the gas-phase reaction MoCl5 + Si(NH2)4 → Mo(NHSi(NH2)3)Cl4 + HCl, second reactant: a molecular model of an amino group; surface modeled: silicon nitride / transition-state theory with Eckart tunneling on PBE0-D3(BJ)//ωB97X-D3(BJ) (ωB97X-V for some structures) (remark: not checked against measurements; another of the model's groups binds in the highest saddle, which may lie too low; overstated, as the saddle lies below the reactants) / log10 of the high-pressure-limit rate constant (cm³ molecule⁻¹ s⁻¹) at 100 °C: -13.2 / log10 of the high-pressure-limit rate constant (cm³ molecule⁻¹ s⁻¹) at 200 °C: -13.8 / log10 of the high-pressure-limit rate constant (cm³ molecule⁻¹ s⁻¹) at 300 °C: -14.2 / log10 of the high-pressure-limit rate constant (cm³ molecule⁻¹ s⁻¹) at 400 °C: -14.5
vapor-phase conversion of ZnCl2 and SiCl3 into ZnCl and SiCl4 by an abstraction mechanism / transition-state theory with Eckart tunneling on ωB97M-V//ωB97X-D3(BJ) / log10 of the high-pressure-limit rate constant (cm³ molecule⁻¹ s⁻¹) at 100 °C: -16.1 / log10 of the high-pressure-limit rate constant (cm³ molecule⁻¹ s⁻¹) at 200 °C: -15.6 / log10 of the high-pressure-limit rate constant (cm³ molecule⁻¹ s⁻¹) at 300 °C: -15.3 / log10 of the high-pressure-limit rate constant (cm³ molecule⁻¹ s⁻¹) at 400 °C: -15.0
vapor-phase conversion of ZnCl2 and CH3 into ZnCl and CH3Cl by an abstraction mechanism / transition-state theory with Eckart tunneling on ωB97M-V//ωB97X-D3(BJ) / log10 of the high-pressure-limit rate constant (cm³ molecule⁻¹ s⁻¹) at 100 °C: -25.7 / log10 of the high-pressure-limit rate constant (cm³ molecule⁻¹ s⁻¹) at 200 °C: -22.7 / log10 of the high-pressure-limit rate constant (cm³ molecule⁻¹ s⁻¹) at 300 °C: -20.7 / log10 of the high-pressure-limit rate constant (cm³ molecule⁻¹ s⁻¹) at 400 °C: -19.3
gas-phase reaction HfCpCl3 + Si(OH)(OSiH3)3 → HfCp(OH)Cl2 + SiCl(OSiH3)3, second reactant: a molecular model of a lone silanol; surface modeled: silica / transition-state theory with Eckart tunneling on PBE0-D3(BJ)//ωB97X-D3(BJ) (remark: not checked against measurements; another of the model's groups binds in the highest saddle, which may lie too low) / log10 of the high-pressure-limit rate constant (cm³ molecule⁻¹ s⁻¹) at 100 °C: -24.7 / log10 of the high-pressure-limit rate constant (cm³ molecule⁻¹ s⁻¹) at 200 °C: -23.5 / log10 of the high-pressure-limit rate constant (cm³ molecule⁻¹ s⁻¹) at 300 °C: -22.6 / log10 of the high-pressure-limit rate constant (cm³ molecule⁻¹ s⁻¹) at 400 °C: -22.0